Simulation summary

1. rock salt LaO, +1.5% biaxial strain in the (001) plane: TM V/N 17 Å^3/atom
2. Gd3ScO (No. 221), +1.2% biaxial strain in the (001) plane: MACE-MPA-0 (machine-learned potential) (remark: not the ground state) V/N 24 Å^3/atom